DFT-r2SCAN predicts that Ba2GeO4 (Ama2) (remark: doubtful: the result may have an error that comes from the set-up or the analysis) has a mean first-shell distance at the Ba site of 2.661 Å.